DFT results

Calculations on Li2SiO3 (space group Cmc21, no. 36) (on the r2SCAN structure) with G0W0 from r²SCAN yield a computed E_g (direct) of 9.32 eV.
With vdW-DF-cx, we obtain for LiEuPSe4 (space group Ama2, no. 40) (remark: in its own antiferromagnetic order) a magnetic moment of 0.00 Bohr magnetons per atom.